When the third intermediate in the aqueous cleavage of the Al-O bond of Al(OH)2(H2O)-OSi(OH)3 (a cluster model of a silicate of Al) by H3PO4 (3 further explicit waters, etchant at 1 mol/L, a path on which the metal first binds the new group; at this point: with the bond whole and a new group other than water on the metal) is calculated with ωB97M-V/SMD//B3LYP-D4, the Wiberg bond order (WBO) of the aluminum–oxygen bond to the leaving group is 0.32, the IAO charge on the central Al atom is 1.49 e and the IAO atomic charge on the departing O atom is -0.87 e.
We ran rev-vdW-DF2 on SiCl2I adsorbed on Mo/Si-terminated tetragonal MoSi2(110) and found that its shortest Cl-Mo distance (adsorbate Cl, surface Mo) is 2.62 angstrom, its shortest Si-Mo distance (adsorbate Si, surface Mo) is 2.48 angstrom, its shortest bond from adsorbate Si to surface Si is 2.76 angstrom, its shortest I-Mo distance (adsorbate I, surface Mo) is 2.89 angstrom, its max. Cl-Si bond length (adsorbate) is 2.36 angstrom and its Si–I bond length in the adsorbate is 2.82 angstrom.
We ran r2SCAN+rVV10 on polar orthorhombic (Pca21) ZrO2 with Ba on 3.12% of the cation sites and compensating vacancies on 1.56% of the O sites ((001) film at -3% biaxial strain, one quasi-random Zr31BaO63 cell, lowest unconstrained path found for polarization reversal in 32 formula units) (remark: not checked against measurements; the path passes a structure below both polar states) and found that its polarisation switching barrier is 21.2 meV per formula unit.
We ran r2SCAN+rVV10 on a short-circuited metal-insulator-metal stack (metal: Pt(111), insulator: wurtzite AlN(0001)) (8 cation planes thick, fcc Pt strained to fit the film, abrupt single-domain model, planes counted from the interface that the polarization points away from) (remark: not checked against measurements; an electrode reconstructed) and found that its Bader charge averaged over the cations in cation plane 7 is 2.40 e and its Bader charge averaged over the cations in cation plane 8 is 2.35 e.
We ran r2SCAN+rVV10//rev-vdW-DF2 on the reaction CH3OH* → CH2OH* + H* on Ru(0001) precovered with 1.9 (EtCp) per nm² (1.59 nm² cell) (remark: the same calculation in rev-vdW-DF2 missed its lab check on clean surfaces' barriers; any barrier to entering the layer is left out) and found that its transition-state level on the energy profile, with the gas-phase reactant as zero is 0.04 eV.
We ran ωB97M-V/SMD//B3LYP-D4 with no outer waters and a literature proton hydration energy on the aqueous equilibrium [Ge(OH)2(H2O)] ⇌ [Ge(OH)3]⁻ + H⁺ (remark: this method missed its lab check; the method's mean absolute error on like measurements is 4.1 log units) and found that its dissociation constant (pKa, 25 °C) is 5.2 and its standard-state reaction Gibbs free energy (25 °C) is 29.9 kJ mol⁻¹.
We ran ωB97M-V//ωB97X-D3(BJ) on gaseous AlH2(iBu) (name: dihydrido(isobutyl)aluminium) and found that its ΔE for cation relaxation from the neutral equilibrium structure is -0.99 eV.
We ran HSE06 at r2SCAN's lattice on a defect pair of H at an interstitial site and substitutional Al on the Ti site in anatase TiO2 (charge 0, C1 symmetry, local vibrational mode: the 2nd highest of 2, a bend or wag of H across its bond to O) and found that its harmonic frequency ω is 984 1/cm.
When the reaction [C2H3O2]* + Ta(NMe2)5 → NMe2* + [C2H3O2]Ta(NMe2)4* (Ta(NMe2)5 = pentakis(dimethylamido)tantalum) at a full inhibitor layer of acetic acid (bound by AcOH → C2H3O2* + ½ H2; 6.7 per nm²), less one molecule per cell, on clean copper (111) surface (1.48 nm² cell) is calculated with rev-vdW-DF2//r2SCAN+rVV10 (remark: not checked against measurements; a surface atom is drawn up, over an unknown barrier; from a constrained structure, not a true saddle; the constraint may raise the top), the apparent activation energy relative to the separated reactants is 1.14 eV and the activation energy from the adsorbed state is 1.79 eV.
We ran DFT-HSE06 on Mo vacancy next to an selenium vacancy in free-standing monolayer 2H-MoSe2 (remark: the spin is unsure; such sites, shapes and spins missed their lab check) and found that its total magnetic moment (spin only) in charge state -1 is 1 μ_B.
We ran r2SCAN+rVV10 on the reaction Hf(MeCp)2Me(OMe) → Hf(MeCp)2(OMe)* + Me* (Hf(MeCp)2Me(OMe) = methoxo(methyl)bis(methylcyclopentadienyl)hafnium) at a full inhibitor layer of acetic acid (bound by AcOH → C2H3O2* + ½ H2; 7.4 per nm²) on clean tungsten (110) surface (1.48 nm² cell) (remark: not checked against measurements; from a constrained structure, not a true saddle) and found that its apparent activation energy relative to the separated reactants is 6.66 eV, its activation energy from the adsorbed state is 7.31 eV and its inhibitor-induced shift in transition-state energy (inhibited minus uninhibited surface, each at its best site) is 9.75 eV.
When HfCl4 adsorbed on a full inhibitor layer of butyltrihydroxysilane (bound by Si(nBu)(OH)3 + NH2* → SiC4H11O3* + NH3; 3.4 per nm²), less one molecule per cell, on NH2/NH-terminated amorphous Si3N4 (4.3 NH2/nm², 4.3 NH/nm²) (1.16 nm² cell, gas at 10 Pa) is calculated with transition-state theory on HSE06-D3(BJ)//r2SCAN+rVV10 (remark: not checked against measurements; one patch of a glass that a learned potential made; the reference layer relaxed to a lower form; the slab has a lower form; with estimated vibrations), the log10 of the equilibrium fractional coverage of the molecular (non-dissociated) precursor state at 250 °C, ignoring its reactions is 0.0.